Calculated properties

Within MACE-MPA-0 (machine-learned potential), IrCo2 (C2/c, monoclinic) is found to have a shear modulus (Hill average) of 123.6 GPa and a Young's modulus (Hill average) of 316.2 GPa.